Task: estimate the RPBE//rev-vdW-DF2 result for the reaction Mo(CH2CHCHCH2)3(g) + 8 O3(g) → Mo(s) + 12 CO2(g) + 9 H2(g) (remark: this method missed its lab check, putting depositions too far uphill).
Answer: reaction energy (electronic) -60.16 eV, Gibbs free energy change at 200 °C for gaseous reactants and products each at 1 bar -68.64 eV, Gibbs free energy change at 300 °C for gaseous reactants and products each at 1 bar -70.15 eV and Gibbs free energy change at 400 °C for gaseous reactants and products each at 1 bar -71.68 eV

Q: What does r²SCAN+rVV10//rev-vdW-DF2 give for the reaction Ru(C2H5)Cp(CO)2(g) + 16/3 O3(g) → Ru(s) + 9 CO2(g) + 5 H2(g) (remark: this method missed its lab check, putting depositions too far uphill)?
A: The reaction energy (electronic) is -40.99 eV, the Gibbs free energy change at 200 °C for gaseous reactants and products each at 1 bar is -46.04 eV, the Gibbs free energy change at 300 °C for gaseous reactants and products each at 1 bar is -46.97 eV and the Gibbs free energy change at 400 °C for gaseous reactants and products each at 1 bar is -47.89 eV.

Q: What does r²SCAN+rVV10//rev-vdW-DF2 give for the reaction Rh(Me-amd)(CO)2(g) + 4 H2O(g) → Rh(s) + 2 CO2(g) + 2 HCN(g) + 2 CO(g) + 15/2 H2(g) (Me-amd: N,N'-dimethylacetamidinate) (remark: this method missed its lab check, putting depositions too far uphill)?
A: The reaction energy (electronic) is 7.58 eV, the Gibbs free energy change at 200 °C for gaseous reactants and products each at 1 bar is 0.88 eV, the Gibbs free energy change at 300 °C for gaseous reactants and products each at 1 bar is -0.17 eV and the Gibbs free energy change at 400 °C for gaseous reactants and products each at 1 bar is -1.24 eV.